Calculations on H at an interstitial site in rutile GeO₂ [P4₂/mnm] (in the q = +1 charge state) with DFT-PBEsol yield a d_NN(H–Ge) of 2.29 Å, a k_stretch(H–Ge) for the nearest Ge of 3.0 eV/Å², a H–O distance (5th to 6th nearest O atoms) of 2.30 Å, a k_stretch(H–O) for the 5th–6th nearest O of -0.4 eV/Å², a H–Ge distance (2nd to 3rd nearest Ge atoms) of 2.43 Å and a H–Ge stretching force constant for the 2nd to 3rd nearest Ge atoms of 2.4 eV/Å².